Calculated properties

HSE06 hybrid DFT run on Fe1 Ni5 Pd2 (100) [I4/mmm], 7.3 Å thick film (remark: doubtful: it includes the strain energy of another functional's geometry) finished: surface energy = 1.6 J/m²